DFT results

As₂CoLaNi (I4̄m2); DFT-r2SCAN; ΔH_f: -0.83 eV per atom
Mn₂Ni₃P (R3̄m); DFT-r2SCAN; ΔH_f: -0.46 eV per atom
InSr₄Zn₃ (Pmm2); DFT-r2SCAN; ΔH_f: -0.27 eV per atom
Br₆LiRb₂V (C2/m); r2SCAN+U+rVV10; ΔH_f: -1.60 eV per atom
Ca2BiF (P21/c); r2SCAN+rVV10; ΔH_f: -2.27 eV per atom
InMg₂SnSr (I4mm); DFT-r2SCAN; ΔH_f: -0.48 eV per atom
Te₄V₃ (P6₃/m); r2SCAN+rVV10; ΔH_f: -0.53 eV per atom
FeO₇P₂Zn (P2₁/c); r2SCAN+U; ΔH_f: -2.25 eV per atom
HgPd₆Ti (P4/mmm); DFT-r2SCAN; ΔH_f: -0.45 eV per atom
AlMg₂PaS₆ (R3); DFT-r2SCAN; ΔH_f: -1.53 eV per atom
Ba₂NbO₆Ti (Fm3̄m); r2SCAN+U; ΔH_f: -3.32 eV per atom
CuInIrSc (F4̄3m); DFT-r2SCAN; ΔH_f: -0.51 eV per atom
Li2BeGeS4 (I-4); DFT-r2SCAN; ΔH_f: -1.09 eV per atom
NiPt₃Sb₄Sr₂ (P4̄m2); DFT-r2SCAN; ΔH_f: -0.77 eV per atom
banalsite (Al₄BaNa₂O₁₆Si₄) (Iba2); DFT-r2SCAN; ΔH_f: -3.13 eV per atom
Ti2TeS6 (C2/m); r2SCAN+rVV10; ΔH_f: -0.97 eV per atom